DFT results

Formula, Space group, Case, Theory, Remark, Result
Cu2GeSb2S6, P-42c, (100) surface, r2SCAN+rVV10, -, surface energy γ 0.41 J/m²
PtTiO4, Cmmm, (010) surface, DFT (r2SCAN), -, electron work function 6.41 eV
Cd3GaCr8AsS15, Pm, -, DFT (r2SCAN), -, density 4.25 g cm⁻³; cohesive energy (E_coh) 3.86 eV atom⁻¹
TiPdSb, F-43m, "double counting: fixed, bands: pbesol, kelvin: 600", "PBEsol+DMFT at 600 K with a fixed double counting, paramagnetic", -, paramagnetic DMFT band gap 0.0 eV; mass enhancement m*/m from DFT+DMFT 1.53; Sommerfeld constant per formula unit calculated within DMFT 18.3 mJ/(mol K²); largest screened local moment along one axis from paramagnetic DMFT 0.67 Bohr magnetons; maximum DMFT instantaneous local moment √⟨m_z²⟩ 1.73 Bohr magnetons
BiAuO2, P2_1/m, -, DFT (r2SCAN), -, rigidity modulus 21 GPa; Young's modulus E 57 GPa
Bi3ScO6, R-3, -, DFT (r2SCAN), -, bulk modulus B_0 74 GPa
YCo4Al8, I4/mmm, -, DFT (r2SCAN), -, energy by which the lowest altermagnetic ordering is favored over its best non-AM competitor -6.5 meV per magnetic atom
FeB3O6, P6_3/mmc, -, r2SCAN+U, -, largest atomic magnetic moment 4.07 Bohr magnetons; magnetisation μ_0M 0.00 T; magnetic energy difference ΔE = E_other − E_FM (lowest-energy other order) -9 meV per magnetic atom
LaTiN2(111), P4/nmm, -, DFT-PBEsol, -, electron work function 2.81 eV
Cu2ZnSnO4, C2/c, -, r2SCAN+rVV10, -, V/N 12.2 Å³/atom
ThFeC2, Cc, -, DFT (r2SCAN), -, largest atomic magnetic moment 1.27 Bohr magnetons; magnetisation μ_0M 0.00 T; magnetic energy difference ΔE = E_other − E_FM (lowest-energy other order) -83.7 meV per magnetic atom
NiAs2O6, P-31m, -, r2SCAN+U, -, formation energy per atom -1.42 eV atom⁻¹
TaNbGe2As6, C2/m, -, r2SCAN+rVV10, -, V/N 19.0 Å³/atom
Ba5Bi3, P6_3/mcm, -, hybrid DFT (HSE06), -, computed band gap 0.15 eV
MgZnScAlSe5, R3m, -, hybrid DFT (HSE06), -, computed minimum direct band gap 0.96 eV; computed band gap with SOC 0.83 eV
LiCd2AlTe4, I-4, -, hybrid DFT (HSE06), -, magnetic moment 0.00 μB/atom
CaAlC2, P21/m, -, r2SCAN+rVV10, -, density 2.83 g cm⁻³; energy relative to competing phases 80 meV per atom; cohesive energy (E_coh) 5.59 eV atom⁻¹
TaMn2C2, R-3m, "double counting: fixed, bands: r2scan, kelvin: 600", r2SCAN+DMFT at 600 K with a fixed double counting, -, magnetic-ion contribution to the states at the poorer edge of the DMFT gap (0 if there is no gap or a wide band sets it) 0.00 %
NiSi2Sb, R-3m, -, r2SCAN+rVV10, -, formation energy per atom -0.21 eV atom⁻¹
Mo3TcO12, P1, -, r2SCAN+U, -, formation energy per atom -1.80 eV atom⁻¹
Li11CoGa4, P-43m, -, DFT (r2SCAN), -, formation energy per atom -0.21 eV atom⁻¹
ClF3, Cmc21, -, rev-vdW-DF2, -, computed band gap 2.69 eV
SrCaMoTe4, P-1, -, DFT (r2SCAN), the magnetic order is undecided, largest atomic magnetic moment 1.01 Bohr magnetons; magnetisation μ_0M 0.02 T; absolute value of the spin polarization at E_F 1 %; magnetic energy difference ΔE = E_other − E_FM (lowest-energy other order) 0.0 meV per magnetic atom
Zr4TaNbN6, R3m, -, DFT (r2SCAN), -, density 8.67 g cm⁻³; energy relative to competing phases 62 meV per atom; cohesive energy (E_coh) 7.18 eV atom⁻¹; DOS at the Fermi level 0.06 per eV per atom